Computed values

Sn₃SrBa₂O₉ (P4/mmm, tetragonal), vanadium-on-Sn substitution (site 1 of 2), 1 in 6
functional: LAK
remark: doubtful
total spin moment per cell: 1 Bohr magnetons

Mg2C2O3S3 (C2), N substituting for O (3-fold site), 1 in 9
functional: LDA
total spin moment per cell: 1 Bohr magnetons
maximum spin magnetic moment on a single atom: 0.446 Bohr magnetons

In₂CaAs₂ (P6₃/mmc, hexagonal), neutral Li interstitial (Liᵢ), 30-atom cell
functional: PBE
remark: doubtful
total spin moment per cell: 0.226 Bohr magnetons
maximum spin magnetic moment on a single atom: 0.006 Bohr magnetons

ordered Mg₀.₇₅Zn₀.₂₅F₂ (C2/m, monoclinic), Na-on-Mg substitution (Na_Mg) (site 2 of 2), 16.7% Na
functional: PBE
total spin moment per cell: 0.996 Bohr magnetons
maximum spin magnetic moment on a single atom: 0.205 Bohr magnetons

hexagonal graphite (carbon), neutral C vacancy (V_C) (site 2 of 2), under +3% of biaxial strain in the (0001) plane, 48-atom cell
functional: PBEsol
remark: doubtful: the cell's symmetry or starting geometry may have kept it from a lower structure
total spin moment per cell: 2.081 Bohr magnetons
maximum spin magnetic moment on a single atom: 0.210 Bohr magnetons

boron nitride, Ge-on-B substitution (Ge_B) in a sheet, 1 in 16
functional: r2SCAN
total spin moment per cell: 1 Bohr magnetons
maximum spin magnetic moment on a single atom: 0.311 Bohr magnetons

Cd₃Se₂Te (Cmc2₁, orthorhombic), Sb-on-Se substitution (Sb_Se), 1 in 12
functional: r2SCAN
total spin moment per cell: 1 Bohr magnetons
maximum spin magnetic moment on a single atom: 0.193 Bohr magnetons

ordered Hf₀.₅Zr₀.₅SiO₄ (Cm, monoclinic), vanadium-on-Si substitution (site 2 of 2), 12.5% V
functional: PBEsol
total spin moment per cell: 1 Bohr magnetons
maximum spin magnetic moment on a single atom: 0.662 Bohr magnetons

ordered In₀.₂₅Ga₀.₇₅Se₀.₅S₀.₅ (P3m1, trigonal), Cd-on-Ga substitution (Cd_Ga) (next to 1 Ga and 3 S), 1 in 12
functional: PBE+D3(BJ)
remark: doubtful: the moment doesn't fit the electron count, so bands are partly filled on this k-mesh
total spin moment per cell: 0.562 Bohr magnetons
maximum spin magnetic moment on a single atom: 0.054 Bohr magnetons

ordered W₀.₅Mo₀.₅O₃ (P4mm, tetragonal), vanadium-on-Mo substitution, 1 in 4
functional: r2SCAN
remark: doubtful
total spin moment per cell: 0.047 Bohr magnetons
maximum spin magnetic moment on a single atom: 0.004 Bohr magnetons

ordered MgS₀.₅Se₀.₅ (R3m, rhombohedral), neutral H interstitial (Hᵢ), 32-atom cell
functional: r2SCAN
total spin moment per cell: 1 Bohr magnetons

ordered WS₁.₂₅Se₀.₇₅ (P3m1, trigonal), neutral W self-interstitial (Wᵢ), 36-atom cell
functional: PBE
total spin moment per cell: 0.000 Bohr magnetons
maximum spin magnetic moment on a single atom: 0.000 Bohr magnetons

cubic RbCdF3 (Pm-3m), neutral F vacancy, 40-atom cell
functional: HSE06
remark: doubtful
total spin moment per cell: 1 Bohr magnetons

AlB₃N₄ (Pm, monoclinic), neutral vacancy on the N sublattice (V_N) (site 3 of 4), 32-atom cell
functional: LDA
total spin moment per cell: 1 Bohr magnetons
maximum spin magnetic moment on a single atom: 0.288 Bohr magnetons

MnLi₂N₂ (P3̄m1, trigonal), C-on-N substitution (C_N), 1 in 18
functional: r2SCAN+rVV10
total spin moment per cell: 26 Bohr magnetons
maximum spin magnetic moment on a single atom: 2.666 Bohr magnetons

GeSi₂N₄ (Pm, monoclinic), neutral vacancy on the N sublattice (V_N) (site 1 of 8), 28-atom cell
functional: LDA
remark: doubtful: the moment doesn't fit the electron count, so bands are partly filled on this k-mesh
total spin moment per cell: 0.792 Bohr magnetons
maximum spin magnetic moment on a single atom: 0.285 Bohr magnetons

Ti₂ZrBa₃O₉ (Cmm2, orthorhombic), neutral vacancy on the O sublattice (V_O) (next to 1 Ti and 1 Zr), 30-atom cell
functional: PBE
remark: doubtful: the moment doesn't fit the electron count, so bands are partly filled on this k-mesh
total spin moment per cell: 1.506 Bohr magnetons
maximum spin magnetic moment on a single atom: 0.523 Bohr magnetons

HgNa₄P₂ (R3̄m, rhombohedral), neutral P self-interstitial (Pᵢ), 28-atom cell
functional: PBEsol
total spin moment per cell: 1 Bohr magnetons
maximum spin magnetic moment on a single atom: 0.166 Bohr magnetons

ordered In₀.₅Ga₀.₅Se₀.₇₅Te₀.₂₅ (P3m1, trigonal), Sn-on-Ga substitution (Sn_Ga) (site 2 of 2), 1 in 8
functional: PBE+D3(BJ)
remark: doubtful: the moment doesn't fit the electron count, so bands are partly filled on this k-mesh
total spin moment per cell: 0.556 Bohr magnetons
maximum spin magnetic moment on a single atom: 0.073 Bohr magnetons

InGa2Al2N5 (Cm), neutral N vacancy (next to 3 Ga and 1 In), 30-atom cell
functional: r2SCAN
remark: doubtful: two programs disagree under PBEsol
total spin moment per cell: 0.938 Bohr magnetons

Sr2NiMoO6 (I4/m), neutral Sr vacancy, 40-atom cell
functional: PBE
total spin moment per cell: 6 Bohr magnetons
maximum spin magnetic moment on a single atom: 1.253 Bohr magnetons

ordered MoS₁.₂₅Se₀.₂₅Te₀.₅ (P3m1, trigonal), Bi-on-Mo substitution (Bi_Mo) (site 3 of 4), 25% Bi
functional: PBE+D3(BJ)
remark: doubtful
total spin moment per cell: 0.130 Bohr magnetons
maximum spin magnetic moment on a single atom: 0.033 Bohr magnetons

ScSi2NbO8 (I-4m2), Ga substituting for Si (site 2 of 2), 1 in 6
functional: r2SCAN
remark: doubtful: the moment doesn't fit the electron count, so bands are partly filled on this k-mesh
total spin moment per cell: 0.778 Bohr magnetons
maximum spin magnetic moment on a single atom: 0.059 Bohr magnetons

M-yttrium orthotantalate, Zr-on-Y substitution (Zr_Y), 1 in 4
functional: PBEsol
remark: doubtful: the moment doesn't fit the electron count, so bands are partly filled on this k-mesh
total spin moment per cell: 0.699 Bohr magnetons
maximum spin magnetic moment on a single atom: 0.248 Bohr magnetons

matlockite (PbFCl), Se-on-Cl substitution (Se_Cl), 1 in 8
functional: PBEsol
total spin moment per cell: 1 Bohr magnetons
maximum spin magnetic moment on a single atom: 0.566 Bohr magnetons

GaAl3O6 (R3), Pb substituting for Ga, 1 in 4
functional: LDA
total spin moment per cell: 1 Bohr magnetons
maximum spin magnetic moment on a single atom: 0.496 Bohr magnetons

Ga2PAs (F-43m), neutral P-on-Ga antisite (next to 4 P), 32-atom cell
functional: PBE
remark: doubtful
total spin moment per cell: 0.211 Bohr magnetons
maximum spin magnetic moment on a single atom: 0.042 Bohr magnetons

Al₂GaN₃ (Cmc2₁, orthorhombic), neutral vacancy on the N sublattice (V_N) (site 2 of 3), 48-atom cell
functional: PBEsol
total spin moment per cell: 1 Bohr magnetons
maximum spin magnetic moment on a single atom: 0.061 Bohr magnetons

delafossite CuLaO₂ (R3̄m, rhombohedral), F-on-O substitution (F_O), 1 in 16
functional: PBE
remark: doubtful
total spin moment per cell: 0.481 Bohr magnetons
maximum spin magnetic moment on a single atom: 0.062 Bohr magnetons

Zn₅MgO₆ (P3m1, trigonal), Ag-on-Zn substitution (Ag_Zn) (site 2 of 5), 1 in 15
functional: PBEsol
remark: doubtful
total spin moment per cell: 0.360 Bohr magnetons
maximum spin magnetic moment on a single atom: 0.095 Bohr magnetons

wolframite-type MnMoO4 (P2/c), In substituting for Mn, 1 in 4
functional: vdW-DF-C09
remark: not the ground state
total spin moment per cell: 14 Bohr magnetons
maximum spin magnetic moment on a single atom: 4.179 Bohr magnetons

Li3PSeS3 (Cm), Cl substituting for Se, 1 in 8
functional: PBEsol+D3
total spin moment per cell: 1 Bohr magnetons
maximum spin magnetic moment on a single atom: 0.408 Bohr magnetons